Computed values

| Formula | System | Theory | Remark | Alloy formation energy referenced to the corresponding SnO and NiO sheets [meV atom⁻¹] |
|---|---|---|---|---|
| NiSnO2 | sheet | PET-OMat-S (machine-learned potential) | doubtful: the cell and its end members may not have kept one structure | -8.463 |